Computed values

Within MACE-MPA-0 (machine-learned potential), a (1 0 1) slab of Nb2Pt (I4/mcm, tetragonal) (6.0 Å thick) is found to have a surface energy of 2.04 J/m².